Simulation summary

With r2SCAN+U, we obtain for Li3MoCl6 in #163 a V/N of 20.5 Å^3/atom.

With r2SCAN meta-GGA, we obtain for Sc6InAl5 in #71 a plasma frequency ωp of 3.19 eV, a root-mean-square Fermi velocity of 4.42 ×10⁵ m/s, a product of electrical resistivity ρ and carrier mean free path λ of 23.4 ×10⁻¹⁶ Ω m², a lowest free-carrier plasma energy of 3.12 eV, a highest plasma frequency ωp in any direction of 3.24 eV and a resistivity–mean free path product along the best axis of 22.9 ×10⁻¹⁶ Ω m².

With r2SCAN meta-GGA, we obtain for Y4CoGa3 in Pmm2 a TMF of 471 K, a θCW of 471 K and a magnon bandwidth of 441 meV.

With r2SCAN+rVV10, we obtain for CuGaIBr3 in #1 an energy above hull (E_hull) of 4 meV atom⁻¹, a cohesive energy of the solid of 2.85 eV atom⁻¹, a crystal density of 4.62 g/cc and a formation energy per atom including spin-orbit coupling of -0.668 eV atom⁻¹.